| Crystal | Space group | Case | Method | Result |
|---|---|---|---|---|
| Mn2RuAl2 | I4/mmm | - | r2SCAN | D_calc 6.28 g cm⁻³; ΔE vs. competing phases 14 meV per atom; cohesive energy 4.43 eV atom⁻¹; Fermi-level density of states 0.27 per eV per atom |
| Bi3AlO6 | R3 | - | HSE06 | calculated min. direct gap 3.25 eV |
| HoScS3 | R32 | - | r2SCAN | volume 23.0 Å3/atom |
| Rb2ZrBr6 | I4/m | - | r2SCAN+rVV10 | D_calc 4.13 g cm⁻³; ΔE vs. competing phases -78 meV per atom; cohesive energy 3.70 eV atom⁻¹ |
| SbAsO3 | P21/c | - | PBE | D_calc 4.39 g cm⁻³; cohesive energy 4.26 eV atom⁻¹ |
| Ni2CrO5 | I41/amd | element: Ni | PBEsol+U+V | average linear-response Hubbard U 8.37 eV; mean linear-response V (metal–ligand) 1.14 eV; fraction of d character at the top of the valence band in PBEsol+U+V 16 % |
| Np2Se4S | P42/nmc | - | r2SCAN | volume 22.9 Å3/atom |
| K3Bi2Br9 | P1 | - | r2SCAN+rVV10 | calculated energy band gap 3.56 eV |